{"formula": "Ni9CuAg2", "sg": "C2/m, #12", "xc": "r²SCAN", "formation enthalpy [eV per atom]": 0.16}
{"formula": "CsAlC2S6", "sg": "R-3", "xc": "PBEsol+D3(BJ)", "theoretical E_gap [eV]": 0.95}
{"formula": "Mo6CuAl", "sg": "Pm-3, #200", "xc": "HSE12s", "remark": "doubtful", "mean density of states in a window of roughly ±0.2 eV centred on EF [states/eV per atom]": 0.354}
{"formula": "Ti4Ag3Hg", "sg": "I4/mmm, #139", "xc": "HSE", "lowest Γ-point phonon frequency excluding acoustic modes (imaginary reported as negative) [cm-1]": 81.21}
{"formula": "In2AlP2As", "sg": "P3m1, #156", "xc": "GGA-PBEsol", "electron band mass [m_e]": 0.07}
{"formula": "CrB-type YSi", "sg": "Cmcm", "case": "+0.8% uniaxial strain along [100]", "xc": "PET-OMat-S (machine-learned potential)", "lowest Γ-point phonon frequency excluding acoustic modes (imaginary reported as negative) [cm-1]": 142.0}
{"formula": "TlBiS2 (thallium bismuth sulfide)", "sg": "R3m, #160", "xc": "WC", "theoretical direct band gap [eV]": 0.724, "measured": "TlBiS2 (R-3m): band gap = 0.4 eV"}
{"formula": "GaBP2", "sg": "P3m1, #156", "case": "uniaxial strain ∥ [1-100]: +1%", "xc": "PET-OMAD-S (machine-learned potential)", "average lattice thermal conductivity at 300 K [W/mK]": 47.99, "basal-plane (⊥ c) lattice thermal conductivity at T = 300 K [W/mK]": 51.62, "lattice thermal conductivity κL along c at 300 K [W/mK]": 40.75, "orientation-averaged phonon thermal conductivity at 300 K for isotopically pure material [W/mK]": 50.79}